[r2SCAN] Th2CuAu3 in P6/mmm, neutral V_Cu, Cu-rich: ΔEf = 0.89 eV
[r2SCAN+rVV10] Ba2AgPb2AsTe3 in P-6m2, neutral V_Ag, Ag-rich: ΔEf = 0.54 eV
[r2SCAN] Ba2Ir3O8 in C2/m, neutral V_O, O-rich: ΔEf = 3.07 eV
[r2SCAN] Ba5Nb5O14 in P2/m, neutral O vacancy, O-rich: ΔEf = 6.20 eV
[r2SCAN+U] K6FeW2O12 in C2/m, neutral O vacancy, O-rich: ΔEf = 1.10 eV
[r2SCAN] Mg4ThN4 in I4/m, neutral V_N, N-rich: ΔEf = 2.49 eV
[r2SCAN] Ti13Ta3N16 in Pm-3m, neutral V_N, N-rich: ΔEf = 0.33 eV
[r2SCAN+rVV10] Sb2TeSe5 in Cmcm, neutral V_Te, Te-rich: ΔEf = 0.69 eV
[r2SCAN] PbTi15O32 in P-4m2, neutral V_O, O-rich: ΔEf = 1.68 eV
[r2SCAN+rVV10] Ca8Cd2As2S7 in R-3m, neutral V_S, S-rich: ΔEf = 5.39 eV
[r2SCAN] NaAg3O4 in Pm-3n, neutral V_O, O-rich: ΔEf = 1.04 eV
[r2SCAN] Ti4MoN5 in I4/m, neutral V_N, N-rich: ΔEf = 1.39 eV
[r2SCAN] SrLaCuO4 in I4mm, neutral V_O, O-rich: ΔEf = 1.59 eV
[r2SCAN] CsAlSnO4 in P2_1, neutral V_O, O-rich: ΔEf = 3.69 eV
[r2SCAN] Rh2FeAl in Fm-3m, neutral V_Fe, Fe-rich: ΔEf = 0.46 eV
[HSE06] Sr4Ta2O9 in P-3c1, neutral O vacancy, O-rich: ΔEf = 5.97 eV